Calculated properties

At the transition-state theory on HSE06-D3(BJ)//r2SCAN+rVV10 level, the reaction Cl* + H* → HCl(g) (recombinative desorption) with one atom from each of two neighbouring top atoms that aren't dimerised (SiH-Cl and SiH-H) on otherwise H-terminated Si(001)-2×1 with −1.5% in-plane strain (2.29 nm² supercell) (remark: r2SCAN+rVV10 missed its lab check on barriers; a lower path may exist) shows a log10 of the rate constant of crossing the barrier in s⁻¹ (400 °C) of -2.7, a log10 of the rate constant of crossing the barrier in s⁻¹ (600 °C) of 0.9, a log10 of the rate constant of crossing the barrier in s⁻¹ (800 °C) of 3.1 and a log10 of the rate constant of crossing the barrier in s⁻¹ (1000 °C) of 4.7.